[binary-encounter-Bethe (BEB) theory on Hartree-Fock orbitals with an ωB97M-V threshold] gaseous Hdmap, name: 1-dimethylamino-2-propanol: maximum total ionisation cross section by electron impact = 16.7 Å²
[LAK ΔSCF on r²SCAN geometries] amorphous multicomponent oxide with In, Ga and Zn cations in a mole ratio of 10:1:1, In atom (neighbours O at 2.08, 2.13, 2.13 and 2.27 Å; H at 1.84 Å; nearest metal In at 3.31 Å; 1.84 Å from the defect) at an O vacancy holding one H (charge +1; as H on metal; the missing O was bonded to 4 In; nearest metals In at 2.1 Å, In at 2.2 Å, In at 2.3 Å, In at 2.6 Å and In at 3.5 Å) (remark: not checked against measurements; a learned potential made the glass; without the cell's charged background, about 0.2 eV higher per unit of positive charge): In 3d binding energy relative to the average for indium in the defect-free film = 0.31 eV